Computed values

We ran PBE0 on orthorhombic Sc₂YN₃ [Immm, no. 71] and found that its calculated E_g (direct) is 2.307 eV.
When a sheet of ScAsSe2Te (on the lattice of ScSbSe2Te) is calculated with revPBE (remark: doubtful), the ionisation energy is 4.95 eV.